Calculated properties

Co3Ag2Cu [C2/m]
functional: BEEF-vdW
N(E) within ~0.2 eV of EF: 0.861 states/eV per atom
spin polarization near the Fermi level: -65.82 %
maximum atom-resolved spin moment: 1.769 μ_B

Ti2NbC2Si [P-6m2]
functional: MS-B86bl
calculated bandgap energy: 0.00 eV

Sc3YAlN5 [I4mm]
functional: PBEsol
E_f: -1.75 eV atom⁻¹

InAl2P2As [I-4m2]
functional: PBEsol
bulk modulus K: 75 GPa

ZrIBr2 [Ama2]
functional: r2SCAN+D3(BJ)
E_f: -1.66 eV atom⁻¹

MgCdS2 [P-4m2]
functional: r2SCANh
calculated bandgap energy: 3.23 eV

Sc2TaTi3Fe6 [I4mm]
functional: PBEsol
volume: 13.3 Å³/atom

RhCu [P4mm]
functional: HSE12
volume: 12.8 Å³/atom

CdAgBi [P63mc]
functional: LDA (VWN)
N(E) within ~0.2 eV of EF: 0.395 states/eV per atom

V2Mn [I4/mmm], -1.5% biaxial strain parallel to (110), zero out-of-plane strain
functional: HSE06
N(E) within ~0.2 eV of EF: 0.361 states/eV per atom
⟨vF⟩: 6.001 10⁵ m/s
elastic strain energy: 9.902 meV/atom
half-trace of the in-plane stress tensor (compression negative): -9.110 GPa

Ca3CdO4 [Pmmm]
functional: r2SCAN+D3(BJ)-ATM
min. optical phonon freq. at Γ (imag. as negative): 112.8 cm-1
relative permittivity εr (electronic contribution, averaged over directions): 3.925
orientationally averaged refractive index in the long-wavelength limit: 1.981

NiAuIn2 [R3m]
functional: PET-OMat-S (machine-learned potential)
volume: 20.1 Å³/atom